First-principles data

* Sr2B2O5 [P-1]: r2SCAN r2SCAN electronic dielectric constant 2.69